Computed values

Calculations on Hg2Zn3Se4Te(010) surface [Imm2] (4.2 Å film) with PBEsol yield an E_vac − E_CBM of 3.86 eV.
With mTASK, we obtain for a sheet of Hf2SnS5Se [Cm] (1 layer) an E_vac − E_CBM of 4.98 eV.
With HSE12, we obtain for InAl3Sb4(010) surface [Cm] (4.4 Å film) an E_vac − E_CBM of 3.45 eV.
With r²SCAN+D3(BJ)-ATM, we obtain for LiAuH2(11-20) surface [R-3m] (14.1 Å film) (remark: doubtful: the k-points may have missed a band edge, or a crossing of bands) an E_vac − E_CBM of 3.81 eV.
With LDA, we obtain for TiRhAs(110) surface [F-43m] (4.1 Å film) an E_vac − E_CBM of 4.22 eV.
With r2SCAN, we obtain for Cu2ZrF8(101) surface [I422] (9.4 Å film) an E_vac − E_CBM of 6.97 eV.
With r²SCAN+D3(BJ), we obtain for a 2D sheet of SrH2S2 [P-3m1] (4 layers) an E_vac − E_CBM of 1.48 eV.
Calculations on Na5H4F(110) surface [C2/m] (9.5 Å film) with r2SCAN yield an E_vac − E_CBM of 0.97 eV.
With r²SCAN+SOC, we obtain for LaYAsSb(11-20) surface [R3m] (6.5 Å film) an E_vac − E_CBM of 3.57 eV.
Calculations on SrCaNF(11-20) surface [R3m] (10.8 Å film) with sX-LDA yield an E_vac − E_CBM of 1.86 eV.
Calculations on CaHOF(100) surface [Pmn2_1] (10.6 Å film) with r2SCAN yield an E_vac − E_CBM of 1.11 eV.
Calculations on BaYCuSe3(010) surface [P2_1/m] (8.2 Å film) with HSE06 yield an E_vac − E_CBM of 2.69 eV.